With B2GP-PLYP-D3(BJ)//ωB97X-D3(BJ), we obtain for the gas-phase dissociative electron attachment e⁻ + SiEt(OMe)2 → Si(OMe)2 + C2H5⁻ (remark: not checked against measurements) a thermochemical threshold E_th(0 K) of 1.84 eV.
With r2SCAN-D4//ωB97X-D3(BJ), we obtain for the gas-phase dissociation GaCl3(CO) → GaCl3 + CO (remark: not checked against measurements) a BDE(0 K) of 0.36 eV.
With RPBE on rescaled PBEsol geometries, we obtain for the step along [010] on the (100) surface of TiN (Fm-3m) (unreconstructed, one layer high, from the vicinal (501) surface with terraces 10.5 Å wide) (remark: rough, as it depends on the slab's thickness; such dipoles came out smaller than the few measured ones) a step dipole moment per repeat unit (positive when it reduces the work function) of -0.001 D.
Calculations on the etch step (*O)Si(OH)3 + H2O(g) + NH3(g) → *OH + NH3(g) + Si(OH)4(g) (H2O breaking the last Si-O back bond, with NH3 as the proton's relay; once the site has reacted with 2 H2O) on (101)-oriented α-cristobalite SiO2 with 4.9 single surface silanol groups per square nanometer (simulation box with 1.63 nm² in-plane area) with HSE06-D3(BJ)//r2SCAN+rVV10 with a CCSD(T) cluster correction (remark: not checked against measurements) yield a simultaneous adsorption energy of both reactant molecules (below zero when bound) of -1.18 eV, a reaction energy from separated reactants to separated products of 0.74 eV, an energy change on forming the adsorbed products from the separated reactants of -0.77 eV and a ΔE_des for removal of both gas-phase products of 1.52 eV.
With rev-vdW-DF2, we obtain for Cl loss from SiCl2OCH(CH3)2* to give SiClOCH(CH3)2* and Cl* on Si-terminated C49-TiSi2(021) (a axis shortest, b axis longest) (remark: not checked against measurements) a reaction energy with each species adsorbed separately of -0.42 eV.
Calculations on a polar Pca2_1 HfO2(001) slab between the Ti faces of two TiN(111) electrodes shorted together (single-domain film with 4 cation layers, abrupt contacts to rock-salt TiN strained to the film's lattice, zero of polarization at cubic fluorite, first layer at the contact that the polarization points away from) with r2SCAN+rVV10 (remark: not checked against measurements) yield an out-of-plane polar cation–anion displacement in cation layer 2 of 0.28 Å and an out-of-plane polar cation–anion displacement in cation layer 3 of 0.29 Å.
Calculations on the reaction Si2H6(g) → Si2H5* + H* (dissociative adsorption; Si2H5 goes to the C atom and H to the Si atom) at the two atoms of one dimer (bare Si and bare C) on clean Si(001)-2×1 (2.36 nm² cell) with transition-state theory on r2SCAN+rVV10 (remark: this method missed its lab check on barriers) yield a log₁₀ of the first-order rate constant for reaction from the adsorbed state, in s⁻¹, at 800 °C of 11.7 and a log₁₀ of the first-order rate constant for reaction from the adsorbed state, in s⁻¹, at 1000 °C of 11.8.
Calculations on interstitial C at the Σ27 35.4° asymmetric GB (1 -4 1)/(-11 -4 5) in fcc Cu (site ranked 2 of 65 by stability with a machine-learned interatomic potential (1 = most stable), 1.23 solute atoms/nm²) with r2SCAN yield a minimum C-Cu distance of 1.98 Å, a Q_Bader of solute C of -1.00 e and a V_Voronoi(C solute) of 8.0 Å³.
With PBE0-D3(BJ)//ωB97X-D3(BJ), we obtain for NbI5 + Si2H6 → Nb(SiH3)I4 + SiH3I (silylation, gas phase) (remark: not checked against measurements) an enthalpy change of the reaction at 298 K of 5.7 kJ/mol.
With r2SCAN, we obtain for an O atom (bonded to 3 In; 3.27 Å from the defect) at an O vacancy holding two H (charge 0; as two H on metals; the missing O was bonded to 4 In; nearest metals In at 1.9 Å, In at 2.2 Å, In at 2.4 Å, In at 2.4 Å and Ga at 3.4 Å) in amorphous In-Ga-Zn-O (In:Ga:Zn = 3:1:2) (remark: not checked against measurements; a learned potential made the glass; with the core hole its sign may differ) an initial-state oxygen 1s core-electron binding energy minus its mean value in the film without defects of 0.08 eV and an initial-state O 1s core-level binding energy shift relative to the same atom in the defect-free structure of 0.15 eV.
Calculations on near-interfacial H_i defect in an a-HfO2/a-In3GaZn2O8 stack (3.6 Å from interface 2 in a-In3GaZn2O8, bonded to 1 O for q = +1 and to 1 In for q = -1) with TASK (remark: one site in one model; one charge is only metastable; the glass itself may hold the carrier; the same calculation in HSE06 missed its lab check) yield a (+1/-1) charge transition level above the VBM of amorphous In3GaZn2O8 of 2.50 eV.
Calculations on the ligand transfer O* + CCl4 → O-CCl3* + Cl*, which hands Cl to a top Al atom (originally bonded to 3 O) on bare amorphous Al2O3 (1.11 nm² cell) with rev-vdW-DF2//r2SCAN+rVV10 (remark: not checked against measurements; one patch of a glass that a learned potential made) yield a forward activation barrier starting from the adsorbed reactant of 0.46 eV, an E_TS relative to the separated reactants of -0.12 eV, an activation energy of the reverse reaction of 2.07 eV and an overall barrier (largest rise from any state to a later one) of 0.46 eV.